Computed values

Task: estimate the HSE06@PBE result for K₂CdSe₂O₆ (space group R3̄m) (-0.5% biaxial strain in the (0001) plane).
Answer: calculated minimum direct band gap 5.482 eV

Q: What does PET-OMat-S (machine-learned potential) give for Cd5S4Se (space group I-4m2)?
A: The cell volume per atom is 26.9 Å³ per atom.

Q: What does PBEsol give for GeZrO4 (space group Cmmm) (+1% uniaxial strain along [010])?
A: The strain energy is 1.391 meV atom⁻¹ and the stress along the uniaxial loading direction (positive for tension) is 4.428 GPa.

Task: estimate the GW (G0W0 from PBE) result for HfSnS2Se2 (space group P3m1).
Answer: calculated energy band gap 1.30 eV